First-principles data

TM run on Sc2S3 [#70], Sb_S defect (site 2 of 2), 1/24 substitution finished: net spin moment of the cell = 1 μB, largest spin moment on one atom = 0.255 μB
r²SCAN run on CdBaP2O7 [#2], F_O defect (site 2 of 7), 1/28 substitution finished: net spin moment of the cell = 1 μB, largest spin moment on one atom = 0.127 μB
mBEEF run on NbCu2KSe4 [#6], Ni_Cu defect (site 2 of 2), 1/8 substitution finished: net spin moment of the cell = 0.998 μB, largest spin moment on one atom = 0.886 μB
rMS-RPBEl run on AlGa5N5As [#143], neutral V_Ga defect (site 3 of 3), calculated in a cell of 36 atoms (remark: doubtful: the cell isn't fully relaxed) finished: net spin moment of the cell = 3.001 μB, largest spin moment on one atom = 0.440 μB
r2SCAN+D3(BJ) run on HfSn2S3Se3 [P3m1], As substituting for S (site 2 of 3), 1 in 12 (remark: doubtful: the moment doesn't fit the electron count, so bands are partly filled on this k-mesh) finished: net spin moment of the cell = 0.780 μB, largest spin moment on one atom = 0.172 μB
HISS run on CoAlCl6, Zn substituting for Co in a sheet, 1 in 4 finished: net spin moment of the cell = 1 μB, largest spin moment on one atom = 0.182 μB
r²SCAN run on H4MnPO5F [#2], Fe_Mn defect, 1/4 substitution finished: net spin moment of the cell = 19 μB, largest spin moment on one atom = 4.429 μB
GGA-PBEsol run on Li2KSb [#160], Sn_Sb defect, 1/8 substitution (remark: doubtful: the moment doesn't fit the electron count, so bands are partly filled on this k-mesh) finished: net spin moment of the cell = 0.534 μB, largest spin moment on one atom = 0.127 μB
vdW-DF2 run on chalcopyrite InAgSe2 [#122], Sc_Ag defect, 1/10 substitution (remark: doubtful) finished: net spin moment of the cell = 0.293 μB, largest spin moment on one atom = 0.092 μB
r2SCAN+rVV10 run on MnGeCl4 [C2/m], neutral H interstitial, 36-atom cell finished: net spin moment of the cell = 29 μB, largest spin moment on one atom = 4.477 μB
HLE16 run on YLiB4H16 [#111], neutral V_H defect (site 1 of 3), calculated in a cell of 44 atoms finished: net spin moment of the cell = 0.999 μB, largest spin moment on one atom = 0.382 μB
WC run on Sr2RuAlO6 [Fm-3m], La substituting for Sr, 1 in 8 (remark: not the ground state) finished: net spin moment of the cell = 10.98 μB, largest spin moment on one atom = 1.653 μB
r2SCAN+rVV10 run on ZrW2O8 [Pmn21], neutral W-on-Zr antisite, 44-atom cell finished: net spin moment of the cell = 2 μB, largest spin moment on one atom = 0.861 μB
vdW-DF2 run on SnHfS4 [#156], La_Hf defect (site 1 of 2), 1/6 substitution (remark: doubtful) finished: net spin moment of the cell = 0.375 μB, largest spin moment on one atom = 0.066 μB
r2SCAN+rVV10 run on NbVO4 [#13], N_O defect (next to 2 Nb and 1 V), 1/16 substitution finished: net spin moment of the cell = 7 μB, largest spin moment on one atom = 1.600 μB
LDA run on Zn5CdS2Se4 [#1], As_Se defect (site 2 of 4), 1/8 substitution (remark: doubtful) finished: net spin moment of the cell = 0.001 μB, largest spin moment on one atom = 0.000 μB
r²SCAN run on SnAu2Cs2S4 [#15], Bi_Sn defect, 1/4 substitution finished: net spin moment of the cell = 1 μB, largest spin moment on one atom = 0.157 μB
LDA run on ordered GaSe0.625S0.375 [#156], Sn_Ga defect (site 2 of 8), 1/24 substitution (remark: doubtful) finished: net spin moment of the cell = 0.001 μB, largest spin moment on one atom = 0.000 μB
r²SCAN run on high-pressure clinoenstatite (MgSiO3), B_Si defect, 1/8 substitution finished: net spin moment of the cell = 1 μB, largest spin moment on one atom = 0.611 μB
r²SCAN run on K4AgAuP2 [C2/m], neutral P vacancy, 32-atom cell (remark: doubtful: the moment doesn't fit the electron count, so bands are partly filled on this k-mesh) finished: net spin moment of the cell = 0.850 μB, largest spin moment on one atom = 0.036 μB
rVV10 run on ScAs3S6 [P21/m], P substituting for S (site 2 of 6), 1 in 24 finished: net spin moment of the cell = 1 μB, largest spin moment on one atom = 0.383 μB
LDA run on Mg3ZnO4 [C2/m], neutral Zn vacancy, 32-atom cell (remark: doubtful) finished: net spin moment of the cell = 0.303 μB, largest spin moment on one atom = 0.080 μB
GGA-PBEsol run on ZrGeO4 [I41/a], La substituting for Zr, 1 in 4 finished: net spin moment of the cell = 1 μB, largest spin moment on one atom = 0.121 μB
HSE06+D3(BJ) run on Hf3V2Se9Te [P3m1], Bi substituting for V (next to 6 Se), 1 in 6 finished: net spin moment of the cell = 5.034 μB, largest spin moment on one atom = 1.801 μB
vdW-DF-cx run on FeLa2LiO6 [#148], Ag_Li defect, 1/4 substitution (remark: not the ground state) finished: net spin moment of the cell = 12 μB, largest spin moment on one atom = 2.317 μB
LDA+U run on BiNiF5 [#15], Cl_F defect (site 1 of 3), 1/20 substitution (remark: not the ground state) finished: net spin moment of the cell = 8 μB, largest spin moment on one atom = 1.772 μB
r²SCAN run on monoclinic Ga2S3, Hg_Ga defect (site 1 of 2), 1/16 substitution finished: net spin moment of the cell = 1 μB, largest spin moment on one atom = 0.352 μB
r²SCAN run on BGe5N8 [#9], dopant pair: middle finished: net spin moment of the cell = 2 μB, largest spin moment on one atom = 0.251 μB
HSE run on Ga2Al2NP3 [R3m], neutral Al-on-P antisite (next to 3 Al and 1 Ga), 32-atom cell (remark: doubtful) finished: net spin moment of the cell = 0.250 μB, largest spin moment on one atom = 0.027 μB
r²SCAN run on AgK2Cs3Sb2 [#166], Cd_Ag defect, 1/4 substitution (remark: doubtful: the moment doesn't fit the electron count, so bands are partly filled on this k-mesh) finished: net spin moment of the cell = 0.750 μB, largest spin moment on one atom = 0.073 μB
mTASK run on GaIn7Se6S2 [#156], Pb_In defect (site 2 of 7), 1/21 substitution finished: net spin moment of the cell = 1 μB, largest spin moment on one atom = 0.190 μB
HLE17 run on MnN4H8Cl2 [#12], neutral V_Cl defect, calculated in a cell of 45 atoms finished: net spin moment of the cell = 14 μB, largest spin moment on one atom = 4.621 μB